Relaxed structures from a DFT study of these cases:
- an O vacancy with added OH near the interface of SiO2 on Si(001) (model 2)
- an O vacancy near the interface of SiO2 on Si(001) (model 2)

They can include metastable forms and reference structures, such as a clean host or a free molecule. Learned potentials proposed many of the starting structures, and made any amorphous part.

A periodic cell (H7O84Si167, charge -1), relaxed in r2SCAN:
258
Lattice="12.1738 0 0 0 12.1738 0 0.0833 -0.0539 29.9199" pbc="T T T"
H 12.11 8.184 0.052
Si 9.059 6.948 0.199
Si 7.02 10.745 0.542
Si 4.095 5.246 0.663
O 7.843 7.931 0.656
Si 0.928 0.408 0.81
O 8.597 5.571 0.916
H 3.52 1.232 1.108
Si 10.049 3.008 1.086
O 3.847 6.797 1.053
Si 11.153 7.756 1.088
O 2.036 11.421 1.137
Si 4.905 1.759 1.216
Si 0.012 4.097 1.222
Si 10.902 11.644 1.254
Si 7.308 8.838 1.938
O 2.975 9.101 1.879
Si 6.137 0.053 2.213
Si 8.724 4.593 2.227
Si 1.124 2.334 2.295
Si 4.728 3.759 2.366
Si 3.528 7.65 2.412
Si 9.91 1.15 2.477
Si 12.044 6.07 2.462
Si 10.983 9.656 2.463
Si 2.503 10.565 2.453
Si 6.728 4.277 3.532
Si 5.576 8.001 3.503
Si 7.92 0.663 3.635
Si 9.021 9.19 3.62
Si 4.341 11.498 3.615
Si 2.947 3.007 3.678
Si 1.785 6.68 3.704
Si 10.26 5.462 3.818
Si 0.625 10.226 3.827
Si 11.635 1.814 3.872
Si 6.118 6.129 4.897
Si 3.667 1.167 4.976
Si 7.298 2.481 4.989
Si 9.627 7.353 5.046
Si 4.928 9.716 5.015
Si 8.48 10.996 5.019
Si 2.38 4.841 5.05
Si 0.036 12.11 5.13
Si 10.96 3.659 5.156
Si 1.21 8.434 5.17
Si 4.279 5.483 6.31
Si 1.882 0.568 6.419
Si 5.476 1.834 6.351
Si 9.099 3.039 6.427
Si 7.844 6.708 6.407
Si 11.489 7.893 6.435
Si 3.092 9.099 6.405
Si 6.691 10.363 6.407
Si 10.322 11.545 6.408
Si 0.605 4.275 6.486
Si 6.083 0.017 7.742
Si 4.87 3.663 7.72
Si 3.669 7.277 7.749
Si 9.725 1.201 7.768
Si 1.238 2.404 7.774
Si 8.488 4.878 7.768
Si 12.131 6.094 7.819
Si 7.268 8.536 7.773
Si 10.925 9.734 7.786
Si 2.472 10.926 7.778
Si 7.905 0.592 9.119
Si 11.573 1.786 9.124
Si 3.055 3.044 9.121
Si 6.673 4.256 9.131
Si 1.822 6.722 9.125
Si 5.454 7.922 9.137
Si 9.096 9.128 9.133
Si 0.609 10.339 9.119
Si 4.278 11.582 9.127
Si 10.307 5.466 9.157
Si 3.649 1.211 10.504
Si 7.268 2.397 10.475
Si 10.936 3.608 10.471
Si 2.431 4.882 10.46
Si 6.088 6.106 10.486
Si 9.715 7.321 10.494
Si 1.213 8.543 10.512
Si 4.859 9.765 10.494
Si 8.519 10.958 10.501
Si 12.184 12.141 10.517
Si 9.104 2.963 11.813
Si 0.595 4.263 11.798
Si 4.258 5.496 11.825
Si 6.684 10.379 11.846
Si 1.839 0.579 11.891
Si 5.46 1.81 11.884
Si 7.905 6.729 11.861
Si 11.532 7.939 11.859
Si 3.033 9.2 11.87
Si 10.357 11.517 11.885
Si 8.502 4.821 13.101
Si 12.108 6.077 13.146
Si 3.667 7.351 13.148
Si 9.722 1.16 13.222
Si 1.225 2.455 13.157
Si 4.872 3.679 13.2
Si 7.342 8.607 13.218
Si 10.972 9.723 13.326
Si 6.017 12.138 13.268
Si 2.412 10.95 13.361
Si 1.783 6.762 14.398
Si 11.572 1.879 14.494
Si 3.041 3.079 14.532
Si 6.735 4.266 14.529
Si 10.28 5.376 14.484
Si 5.508 7.964 14.504
Si 7.868 0.524 14.583
Si 9.128 9.156 14.705
Si 0.586 10.33 14.782
Si 4.248 11.527 14.759
Si 2.482 5.016 15.734
Si 7.426 2.442 15.849
Si 6.345 6.203 15.811
Si 9.4 7.091 15.847
Si 11.143 3.701 15.916
Si 12.143 0.155 15.964
Si 3.653 1.32 15.974
Si 1.098 8.326 16.034
Si 4.82 9.572 16.101
Si 8.484 10.987 16.139
O 7.864 6.655 16.427
Si 4.23 6.044 17.008
Si 9.413 2.635 17.14
Si 11.485 7.001 17.09
Si 10.105 0.288 17.196
Si 5.585 2.011 17.197
Si 1.729 1.003 17.299
Si 0.691 4.981 17.3
Si 3.187 8.206 17.298
Si 6.716 9.976 17.509
O 5.416 3.394 18.039
O 5.984 0.879 18.294
H 2.106 12.111 18.264
Si 1.443 3.103 18.474
O 1.538 5.979 18.505
O 9.136 3.334 18.635
Si 4.283 4.393 18.648
O 11.285 7.458 18.678
O 10.446 9.966 18.788
O 2.984 3.463 18.93
O 3.057 8.591 18.902
Si 5.983 11.607 18.998
H 0.978 6.336 19.204
Si 10.62 11.519 19.248
Si 7.236 8.43 19.335
O 6.303 7.082 19.459
O 8.818 8.017 19.46
Si 10.359 8.508 19.467
O 4.5 11.344 19.611
O 12.134 11.754 19.82
O 0.62 2.899 19.872
O 4.849 4.927 20.074
Si 8.958 3.11 20.223
O 7 11.64 20.266
O 8.045 1.813 20.498
Si 2.982 8.329 20.494
O 9.627 11.835 20.503
Si 5.405 6.34 20.608
H 6.904 9.197 20.557
O 2.362 0.037 20.866
O 10.387 2.818 20.911
O 1.479 7.879 20.933
O 11.027 8.665 20.931
Si 8.198 0.274 20.966
O 8.27 4.378 20.975
O 4.13 7.282 20.984
Si 3.67 11.256 20.986
Si 11.96 2.722 21.219
Si 0.776 12.106 21.177
O 3.242 9.727 21.255
Si 12.225 7.898 21.702
O 0.187 1.283 21.838
O 11.742 6.356 21.779
O 6.347 5.949 21.884
O 4.601 11.698 22.231
O 0.117 3.831 22.335
Si 7.346 4.725 22.268
O 0.629 10.93 22.255
H 8.099 0.154 22.424
O 6.564 3.368 22.718
Si 12.008 5.283 22.946
O 0.12 8.599 23.173
Si 12.215 10.181 23.537
O 8.232 5.166 23.564
O 1.142 5.793 23.727
Si 4.603 -0.008 23.768
O 4.951 1.561 23.779
O 10.703 10.718 23.778
O 10.796 5.321 24.001
Si 6.113 2.622 24.081
O 3.138 11.887 24.402
Si 9.42 4.772 24.596
O 9.576 3.16 24.726
O 5.706 11.398 24.653
O 7.345 1.841 24.808
O 8.203 10.627 24.774
O 5.594 6.353 24.946
O 0.953 10.48 24.852
O 3.236 5.186 25.002
O 6.312 8.875 24.957
Si 9.727 11.079 25.014
O 5.512 3.74 25.075
O 9.674 0.521 25.222
Si 1.655 5.394 25.188
Si 8.846 1.902 25.426
Si 6.726 10.383 25.357
Si 4.746 5.084 25.485
Si 2.374 10.961 25.473
O 0.967 3.974 25.61
Si 6.034 7.594 25.88
O 3.294 9.69 25.877
O 9.183 5.444 26.057
O 1.304 6.612 26.205
O 10.306 10.166 26.217
O 2.904 2.449 26.567
O 7.365 7.233 26.723
O 0.443 1.55 26.812
Si 1.368 2.906 26.768
O 4.845 7.9 26.933
O 2.139 11.745 26.866
O 8.769 2.219 27.009
O 6.68 10.524 26.99
O 4.729 5.151 27.103
H 3.618 2.658 27.179
Si 8.27 6.012 27.266
Si 3.721 8.993 27.284
O 12.016 8.494 27.489
Si 1.092 7.425 27.591
Si 11.123 9.865 27.565
Si 0.897 0.223 27.662
O 7.301 4.801 27.762
O 12.001 11.201 27.846
O 2.42 8.297 27.942
O 5.42 2.912 28.078
O 1.123 3.687 28.146
Si 5.763 4.504 28.148
O 5.503 0.289 28.259
O 4.41 10.056 28.308
Si 5.831 10.862 28.359
O 9.276 0.146 28.489
Si 8.872 1.716 28.525
O 9.147 6.584 28.509
O 0.909 6.274 28.734
O 9.998 9.78 28.754
Si 5.857 1.669 29.039
O 1.272 0.734 29.157
O 7.452 1.821 29.285
Si 1.298 4.782 29.301
O 9.871 2.645 29.392
O 5.478 5.129 29.601
Si 9.386 11.089 29.579
O 2.873 4.715 29.742

A periodic cell (H7O84Si167, charge -1), relaxed in r2SCAN:
258
Lattice="12.1738 0 0 0 12.1738 0 0.0833 -0.0539 29.9199" pbc="T T T"
H 12.118 8.173 0.051
Si 9.069 6.939 0.203
Si 7.027 10.737 0.533
Si 4.114 5.239 0.661
O 7.851 7.921 0.658
Si 0.939 0.397 0.806
O 8.609 5.562 0.92
H 3.532 1.223 1.105
Si 10.068 2.999 1.089
O 3.868 6.789 1.052
Si 11.164 7.745 1.089
O 2.047 11.41 1.134
Si 4.917 1.752 1.213
Si 0.032 4.088 1.212
Si 10.912 11.631 1.25
Si 7.317 8.831 1.937
O 2.991 9.088 1.877
Si 6.149 0.043 2.208
Si 8.739 4.58 2.228
Si 1.14 2.323 2.29
Si 4.742 3.748 2.365
Si 3.545 7.638 2.411
Si 2.516 10.552 2.448
Si 9.926 1.138 2.477
Si 12.06 6.056 2.459
Si 10.995 9.645 2.462
Si 6.744 4.26 3.532
Si 5.591 7.986 3.505
Si 7.934 0.648 3.632
Si 9.034 9.175 3.618
Si 4.356 11.483 3.612
Si 2.963 2.991 3.677
Si 1.801 6.662 3.702
Si 10.279 5.445 3.818
Si 0.642 10.208 3.823
Si 11.653 1.799 3.87
Si 6.134 6.111 4.898
Si 3.684 1.149 4.976
Si 7.314 2.463 4.99
Si 9.643 7.335 5.044
Si 4.942 9.7 5.015
Si 8.495 10.979 5.017
Si 2.397 4.824 5.051
Si 0.056 12.092 5.125
Si 10.978 3.641 5.156
Si 1.226 8.416 5.167
Si 4.296 5.461 6.313
Si 1.9 0.546 6.419
Si 5.494 1.812 6.353
Si 9.119 3.017 6.426
Si 7.862 6.687 6.406
Si 11.507 7.87 6.434
Si 3.108 9.075 6.405
Si 6.709 10.343 6.406
Si 10.344 11.522 6.4
Si 0.624 4.253 6.487
Si 6.102 -0.007 7.743
Si 4.888 3.64 7.723
Si 9.751 1.174 7.76
Si 1.258 2.381 7.776
Si 8.507 4.856 7.769
Si 12.149 6.071 7.822
Si 3.685 7.253 7.752
Si 7.285 8.514 7.772
Si 10.944 9.711 7.782
Si 2.487 10.902 7.777
Si 7.936 0.559 9.109
Si 11.593 1.757 9.123
Si 3.074 3.017 9.126
Si 6.696 4.229 9.131
Si 1.839 6.693 9.131
Si 5.472 7.897 9.139
Si 9.117 9.1 9.13
Si 0.626 10.311 9.12
Si 4.296 11.553 9.125
Si 10.328 5.439 9.161
Si 3.672 1.179 10.505
Si 7.31 2.363 10.461
Si 10.956 3.577 10.473
Si 2.447 4.851 10.471
Si 6.106 6.078 10.486
Si 9.737 7.297 10.496
Si 1.229 8.514 10.516
Si 4.872 9.738 10.498
Si 8.539 10.925 10.499
Si 12.202 12.112 10.519
Si 9.13 2.933 11.822
Si 0.608 4.223 11.808
Si 4.28 5.463 11.83
Si 6.702 10.349 11.845
Si 1.86 0.542 11.892
Si 5.509 1.762 11.857
Si 7.924 6.703 11.858
Si 11.553 7.912 11.869
Si 3.047 9.166 11.877
Si 10.374 11.483 11.887
Si 8.527 4.801 13.101
Si 9.735 1.118 13.233
Si 1.252 2.412 13.166
Si 4.93 3.622 13.159
Si 12.124 6.042 13.152
Si 3.675 7.315 13.159
Si 7.352 8.576 13.215
Si 10.99 9.697 13.338
Si 6.048 12.106 13.273
Si 2.425 10.916 13.369
Si 1.803 6.683 14.411
Si 11.603 1.789 14.503
Si 3.12 3.005 14.483
Si 6.758 4.244 14.517
Si 10.29 5.376 14.498
Si 5.521 7.935 14.511
Si 7.885 0.5 14.613
Si 9.131 9.135 14.698
Si 0.604 10.294 14.806
Si 4.274 11.484 14.755
Si 2.553 4.906 15.687
Si 6.347 6.171 15.814
Si 7.438 2.44 15.858
Si 11.076 3.619 15.857
Si 9.396 7.074 15.856
Si 12.161 0.11 16.048
Si 3.677 1.264 15.969
Si 1.13 8.262 16.026
Si 4.857 9.548 16.112
Si 8.498 10.957 16.168
O 7.859 6.632 16.427
Si 0.69 4.557 17.015
Si 4.218 5.989 17.016
Si 5.585 1.996 17.188
Si 9.401 2.601 17.198
Si 10.111 0.228 17.291
Si 11.307 7.581 17.251
Si 3.214 8.181 17.276
Si 1.818 0.855 17.374
Si 6.737 9.961 17.553
O 10.876 9.003 17.991
O 5.332 3.329 18.091
O 6.056 0.853 18.234
H 2.21 11.831 18.171
Si 1.469 2.972 18.457
H 11.919 5.861 18.506
O 9.138 3.392 18.645
Si 4.254 4.376 18.706
O 11.486 6.73 18.654
O 3.05 8.532 18.879
Si 6.046 11.633 19.034
O 2.902 3.542 19.05
Si 7.272 8.391 19.335
O 8.845 7.918 19.391
Si 10.16 8.878 19.442
O 6.312 7.066 19.471
Si 10.394 11.757 19.528
O 4.546 11.407 19.626
O 0.439 2.877 19.727
O 9.589 10.36 19.69
O 11.984 11.704 19.923
O 4.851 4.944 20.107
Si 8.895 3.307 20.245
O 7.076 11.799 20.285
O 7.806 2.144 20.536
Si 2.989 8.338 20.482
Si 5.408 6.363 20.637
H 6.988 9.183 20.558
O 9.645 0.425 20.696
O 11.184 8.66 20.656
O 2.307 0.075 20.767
O 1.54 7.805 20.943
Si 3.626 11.307 20.945
Si 8.072 0.637 21.049
O 10.309 3.042 20.987
O 8.242 4.608 20.973
O 4.16 7.335 20.992
Si 0.736 -0.009 21.182
Si 11.895 2.804 21.159
O 3.195 9.774 21.181
Si 0.061 7.895 21.585
O 0.146 1.369 21.781
O 11.675 6.398 21.781
O 6.295 6.018 21.958
O 0.209 3.904 22.228
O 4.516 11.743 22.218
Si 7.345 4.83 22.313
O 0.696 11.066 22.342
H 7.873 0.488 22.494
O 6.606 3.446 22.769
Si 12.021 5.312 22.907
O 0.08 8.662 23.033
Si 12.227 10.204 23.518
O 8.251 5.256 23.598
O 4.965 1.586 23.747
O 1.144 5.827 23.709
Si 4.582 0.021 23.757
O 10.716 10.743 23.776
O 10.831 5.267 23.987
Si 6.114 2.653 24.092
O 3.132 11.918 24.426
Si 9.439 4.789 24.599
O 5.7 11.4 24.601
O 9.539 3.173 24.714
O 8.202 10.643 24.747
O 7.319 1.854 24.845
O 6.32 8.882 24.94
O 0.971 10.415 24.853
O 3.231 5.23 25.009
O 5.609 6.355 24.959
Si 9.725 11.092 25.004
O 5.476 3.743 25.092
O 9.661 0.534 25.222
Si 1.644 5.414 25.171
Si 6.721 10.399 25.324
Si 8.832 1.914 25.433
Si 4.737 5.103 25.497
Si 2.377 10.95 25.47
O 0.98 3.979 25.588
Si 6.059 7.605 25.875
O 3.33 9.701 25.866
O 9.232 5.454 26.07
O 1.273 6.619 26.195
O 10.296 10.172 26.207
O 2.913 2.436 26.555
O 7.402 7.251 26.702
O 0.454 1.558 26.806
Si 1.381 2.913 26.75
O 4.877 7.913 26.937
O 2.123 11.723 26.866
O 8.785 2.23 27.017
O 6.67 10.546 26.958
H 3.632 2.675 27.149
O 4.719 5.163 27.116
Si 8.292 6.023 27.258
Si 3.741 8.999 27.275
O 12.022 8.509 27.492
Si 1.095 7.435 27.583
Si 11.118 9.874 27.555
Si 0.893 0.226 27.656
O 7.303 4.819 27.736
O 11.979 11.221 27.838
O 2.433 8.299 27.917
O 5.435 2.92 28.07
O 1.146 3.703 28.126
Si 5.772 4.513 28.141
O 5.516 0.298 28.255
O 4.418 10.064 28.306
Si 5.839 10.87 28.342
O 9.272 0.145 28.492
Si 8.881 1.718 28.529
O 9.155 6.583 28.515
O 0.931 6.284 28.733
O 9.994 9.779 28.746
Si 5.868 1.679 29.035
O 1.275 0.729 29.153
O 7.462 1.833 29.29
Si 1.317 4.787 29.29
O 9.889 2.636 29.396
O 5.5 5.122 29.605
Si 9.389 11.084 29.577
O 2.89 4.713 29.741

A periodic cell (H7O84Si167, net moment 1 μB), relaxed in r2SCAN:
258
Lattice="12.1738 0 0 0 12.1738 0 0.0833 -0.0539 29.9199" pbc="T T T"
H 12.118 8.182 0.056
Si 9.068 6.95 0.21
Si 7.023 10.745 0.536
Si 4.109 5.245 0.666
O 7.849 7.931 0.662
Si 0.936 0.403 0.806
O 8.604 5.573 0.925
H 3.528 1.23 1.111
Si 10.063 3.006 1.085
O 3.859 6.795 1.056
Si 11.163 7.754 1.093
O 2.044 11.418 1.138
Si 4.913 1.758 1.215
Si 0.027 4.096 1.216
Si 10.908 11.639 1.249
Si 7.312 8.84 1.938
O 2.986 9.096 1.883
Si 6.145 0.05 2.21
Si 8.735 4.587 2.228
Si 1.134 2.33 2.29
Si 4.736 3.755 2.369
Si 3.539 7.646 2.413
Si 9.921 1.146 2.474
Si 12.055 6.065 2.462
Si 10.991 9.654 2.464
Si 2.512 10.56 2.451
Si 6.739 4.268 3.533
Si 5.586 7.994 3.505
Si 7.93 0.656 3.632
Si 9.03 9.184 3.619
Si 4.352 11.491 3.613
Si 2.956 2.998 3.677
Si 1.796 6.671 3.704
Si 10.273 5.453 3.819
Si 0.636 10.217 3.825
Si 11.647 1.806 3.868
Si 6.129 6.12 4.897
Si 3.677 1.157 4.974
Si 7.308 2.471 4.988
Si 2.392 4.831 5.05
Si 9.638 7.344 5.043
Si 4.937 9.707 5.015
Si 8.489 10.988 5.016
Si 0.049 12.101 5.125
Si 10.973 3.648 5.154
Si 1.22 8.424 5.167
Si 5.487 1.821 6.349
Si 4.291 5.47 6.309
Si 1.893 0.556 6.416
Si 9.113 3.026 6.423
Si 7.857 6.697 6.405
Si 11.5 7.879 6.433
Si 3.102 9.085 6.404
Si 6.702 10.352 6.405
Si 10.336 11.531 6.399
Si 0.618 4.262 6.484
Si 6.094 0.003 7.74
Si 4.883 3.649 7.718
Si 3.68 7.262 7.747
Si 9.742 1.183 7.757
Si 1.252 2.39 7.771
Si 8.502 4.865 7.764
Si 12.143 6.08 7.818
Si 7.279 8.524 7.77
Si 10.937 9.721 7.78
Si 2.48 10.912 7.773
Si 7.927 0.571 9.106
Si 11.585 1.768 9.117
Si 3.068 3.027 9.119
Si 6.691 4.237 9.125
Si 1.833 6.703 9.125
Si 5.465 7.907 9.135
Si 9.11 9.112 9.128
Si 0.62 10.323 9.116
Si 4.286 11.565 9.121
Si 10.321 5.449 9.156
Si 3.664 1.192 10.5
Si 7.3 2.374 10.461
Si 10.946 3.586 10.466
Si 2.442 4.861 10.463
Si 6.101 6.086 10.477
Si 9.728 7.306 10.49
Si 1.223 8.525 10.508
Si 4.864 9.75 10.489
Si 8.53 10.939 10.496
Si 12.196 12.126 10.513
Si 9.123 2.942 11.818
Si 0.602 4.231 11.795
Si 4.276 5.468 11.82
Si 6.689 10.362 11.835
Si 1.852 0.558 11.888
Si 5.497 1.773 11.857
Si 7.915 6.713 11.851
Si 11.544 7.927 11.858
Si 3.039 9.179 11.869
Si 10.368 11.499 11.88
Si 8.509 4.807 13.094
Si 12.118 6.053 13.131
Si 3.681 7.325 13.14
Si 9.727 1.129 13.231
Si 1.244 2.43 13.164
Si 4.921 3.634 13.163
Si 7.338 8.59 13.202
Si 10.981 9.712 13.326
Si 6.039 12.117 13.267
Si 2.421 10.932 13.36
Si 1.797 6.711 14.377
Si 11.6 1.804 14.504
Si 3.106 3.014 14.491
Si 6.748 4.252 14.524
Si 10.274 5.411 14.475
Si 5.511 7.95 14.505
Si 7.876 0.509 14.605
Si 9.114 9.164 14.678
Si 4.264 11.501 14.75
Si 0.593 10.324 14.789
Si 2.584 4.963 15.666
Si 10.982 3.63 15.843
Si 6.341 6.188 15.806
Si 9.367 7.107 15.822
Si 7.419 2.438 15.855
Si 3.668 1.274 15.98
Si 1.148 8.296 15.981
Si 12.15 0.125 16.057
Si 4.853 9.568 16.104
Si 8.481 10.968 16.161
O 7.851 6.653 16.422
Si 0.753 4.296 16.906
Si 4.227 6.014 17.035
Si 11.317 7.556 17.139
Si 5.579 1.994 17.196
Si 9.358 2.587 17.222
Si 10.097 0.227 17.293
Si 3.216 8.207 17.272
Si 1.825 0.813 17.393
Si 6.727 9.97 17.546
O 5.343 3.343 18.08
O 11.024 8.887 18.057
O 11.542 6.321 18.231
H 2.215 11.776 18.168
O 6.037 0.86 18.258
Si 1.511 2.896 18.541
O 9.11 3.369 18.667
Si 4.275 4.383 18.714
H 0.101 6.391 18.854
O 3.021 8.539 18.876
Si 6.04 11.629 19.041
O 2.926 3.542 19.066
O 8.86 7.886 19.296
Si 7.286 8.38 19.301
Si 10.173 8.831 19.433
O 6.311 7.071 19.457
Si 10.405 11.74 19.518
O 4.544 11.386 19.634
O 9.635 10.319 19.656
O 0.471 2.909 19.79
O 11.998 11.69 19.896
O 4.871 4.946 20.111
Si 8.889 3.284 20.273
O 7.085 11.774 20.279
Si 2.986 8.337 20.482
H 7.069 9.166 20.54
O 7.814 2.113 20.576
Si 5.421 6.371 20.638
O 11.158 8.507 20.646
O 9.649 0.376 20.7
O 2.307 0.06 20.773
O 1.527 7.788 20.917
O 10.314 3.012 20.988
O 8.246 4.592 20.99
O 4.158 7.332 20.975
Si 3.63 11.296 20.96
Si 8.079 0.598 21.067
Si 11.891 2.772 21.207
O 3.187 9.764 21.192
Si 0.735 12.126 21.177
Si 0.067 7.842 21.62
O 0.134 1.32 21.784
O 11.734 6.321 21.77
O 6.314 6.035 21.953
O 4.523 11.736 22.224
O 0.19 3.837 22.312
Si 7.346 4.833 22.329
O 0.678 10.998 22.304
H 7.883 0.427 22.509
O 6.588 3.46 22.775
Si 12.033 5.271 22.95
O 12.232 8.627 23.044
Si 12.218 10.18 23.521
O 8.254 5.259 23.607
O 4.967 1.584 23.746
O 1.157 5.812 23.725
Si 4.585 0.02 23.766
O 10.712 10.73 23.772
O 10.827 5.289 24.006
Si 6.112 2.654 24.1
O 3.128 11.913 24.419
Si 9.437 4.793 24.617
O 5.702 11.4 24.608
O 9.546 3.177 24.716
O 7.329 1.854 24.829
O 0.976 10.403 24.836
O 8.203 10.644 24.752
O 6.322 8.881 24.945
O 3.241 5.227 25.022
O 5.618 6.35 24.964
Si 9.726 11.092 25.007
O 5.479 3.736 25.109
O 9.669 0.535 25.21
Si 1.657 5.412 25.194
Si 6.723 10.397 25.333
Si 8.837 1.913 25.431
Si 4.747 5.102 25.512
Si 2.376 10.946 25.468
O 0.983 3.98 25.601
Si 6.06 7.605 25.882
O 3.328 9.698 25.866
O 9.229 5.455 26.084
O 1.279 6.624 26.203
O 10.305 10.175 26.206
O 2.911 2.436 26.569
O 7.4 7.253 26.713
O 0.449 1.559 26.811
Si 1.379 2.911 26.764
O 4.873 7.913 26.938
O 2.112 11.722 26.857
O 8.781 2.227 27.013
O 6.672 10.547 26.965
O 4.728 5.17 27.128
H 3.63 2.673 27.165
Si 8.291 6.028 27.273
Si 3.74 9.001 27.279
O 12.02 8.51 27.496
Si 1.095 7.439 27.593
Si 11.116 9.874 27.562
Si 0.89 0.226 27.659
O 7.309 4.822 27.754
O 11.977 11.22 27.847
O 2.432 8.305 27.924
O 5.436 2.925 28.078
O 1.139 3.703 28.137
Si 5.777 4.517 28.156
O 5.514 0.302 28.257
O 4.417 10.068 28.305
Si 5.837 10.874 28.346
O 9.273 0.148 28.491
Si 8.88 1.72 28.529
O 9.16 6.594 28.522
O 0.93 6.288 28.739
O 9.988 9.781 28.747
Si 5.868 1.681 29.038
O 1.278 0.73 29.153
O 7.462 1.833 29.292
Si 1.316 4.791 29.297
O 9.887 2.642 29.393
O 5.501 5.128 29.618
Si 9.385 11.088 29.578
O 2.889 4.715 29.744
